DFT results

Crystal  Space group  Method  Volume dependence of the magnetic moment, ∂ln m/∂ln V  B [GPa]
Ca2FeRhO6  P-1  r²SCAN+U  0.22  170
Sc8CuGa2  C2/m  r2SCAN meta-GGA  2.40  66.8
ZrFe4Ge2  Pnnm  r2SCAN meta-GGA  0.79  146
Hf2Co2Al  Immm  r2SCAN meta-GGA  15.2  156
Cu4OF5  Pmn21  r2SCAN meta-GGA  0.07  66.1
Zr2TiAl  P4/mmm  r2SCAN meta-GGA  7.38  90.8
V15Rh  Pm-3m  r2SCAN meta-GGA  16.1  184
Co4PdPt5  P4/mmm  r2SCAN meta-GGA  0.30  229